- WMoSi4 (space group Cmme): r²SCAN near-Fermi-level density of states (DOS, window half-width ≈ 0.4 eV) 0.090 states/eV per atom
- R-Nb2O5 (space group C2/m): MACE-MPA-0+D3(BJ) (machine-learned potential) E<sub>form</sub> -2.70 eV per atom; vs observed: Nb2O5 (phase not stated): formation enthalpy = -1899.5 kJ/mol, or -2.8125 eV/atom (powder, 298.15 K)
- VF4 (space group P21/c), sheet, 2 layers: r2SCAN+D3(BJ) cleavage energy 0.24 J m⁻²
- MgMnMo<sub>2</sub>N<sub>4</sub> (space group P-3m1, No. 164), Cu dopant on a Mg site, 1-in-4 replacement: HSE06 maximum site-projected spin moment 3.738 Bohr magnetons